We ran r2SCAN with spin-orbit coupling on sperrylite (PtAs2) (temperature: 300, doping: 20) and found that its conductivity mass with 10²⁰ electrons per cm³ at 300 K is 0.19 mₑ, its peak power factor with electrons at 300 K for 10 fs is 5.8 μW/(cm K²), its peak power factor with electrons at 300 K for 10 fs along the best axis is 5.8 μW/(cm K²), its conductivity mass with 10²⁰ holes per cm³ at 300 K is 0.23 mₑ, its peak power factor with holes at 300 K for 10 fs is 26.4 μW/(cm K²) and its peak power factor with holes at 300 K for 10 fs along the best axis is 26.4 μW/(cm K²).
When Mg2CdSb2 in Ibca (temperature: 300, doping: 20) is calculated with r2SCAN with spin-orbit coupling, the conductivity mass with 10²⁰ electrons per cm³ at 300 K is 0.31 mₑ, the peak power factor with electrons at 300 K for 10 fs is 1.6 μW/(cm K²), the peak power factor with electrons at 300 K for 10 fs along the best axis is 1.9 μW/(cm K²), the conductivity mass with 10²⁰ holes per cm³ at 300 K is 0.57 mₑ, the peak power factor with holes at 300 K for 10 fs is 6.0 μW/(cm K²) and the peak power factor with holes at 300 K for 10 fs along the best axis is 6.3 μW/(cm K²).